Calculated properties

CaPd4Si3 [P4/mmm] | r²SCAN | r.m.s. velocity on the Fermi surface 5.52 10⁵ m/s | ωp,a 5.42 eV | plasma frequency for light polarized along b 5.42 eV | ωp,c 3.79 eV
Pt2Si [P-62m] | r²SCAN | r.m.s. velocity on the Fermi surface 6.98 10⁵ m/s | ωp,a 3.62 eV | plasma frequency for light polarized along b 3.62 eV | ωp,c 4.54 eV